## La7Ir3 [P6_3mc], neutral missing La atom (V_{La}) (site 1 of 3), supercell of 40 atoms, under iridium-rich conditions
OFR2 results
remark: doubtful: it includes the strain energy of another functional's geometry
energy of formation: 1.84 eV